When N_Ge close to the GeO<sub>2</sub>–Ge(001) interface (4.0 Å on the germanium side of interface no. 1) is calculated with HISS (remark: one site in one model; shallow levels aren't counted), the thermodynamically stable charge state with the Fermi level at the Ge valence band maximum is 0.00 e and the most stable charge state for a Fermi level at the Ge conduction-band edge is -1 e.